Calculated properties

ZrTeSe, 2D form by RPBE → vacuum work function 4.89 eV
WC-type molybdenum phosphide(11-20) surface, film thickness 8.1 Å by DFT (PBE) → E_surf 2.40 J/m2